Simulation summary

trigonal Ru-Co compound RuCo3 (10-10) surface (P-3m1), 11.1 Å thick film; r²SCAN; density of states within about 0.2 eV of the Fermi level: 0.874 states/eV per atom; spin polarisation near the Fermi level: -43.04 %; largest spin moment on one atom: 2.075 μB